DFT results

Q: What does rev-vdW-DF2 give for Rh(CH2CHCH2)2(CH2CHCH) on Al/Rh-terminated RhAl(110)?
A: The d(Rh_ads–Al_surf), shortest is 2.37 Å, the nearest-neighbor distance from adsorbate Rh to surface Rh is 2.85 Å, the d(C_ads–Rh_surf), shortest is 2.06 Å, the longest carbon-carbon bond length in the adsorbate is 1.49 Å and the largest Rh-C bond length inside the adsorbate is 2.39 Å.